We ran r2SCAN meta-GGA on O vacancy in low-density a-InGaZnO$_{4}$ (density 4.75 g/cm³) (mean over O sites bonded to 3 In + 1 Ga) (remark: a learned potential made the glass; not checked against measurements) and found that its ΔE vs the average O site for the +2 charge state is 0.02 eV.